compound  symmetry  case  method  relative energy taking the R3m atomic ordering with 0% unlike-species pairs as zero [meV/atom]
rhombohedral CdHg2Se5Zn2  R3m  R3m ordered phase, 12% dissimilar pairs  DFT-PBEsol  -0.461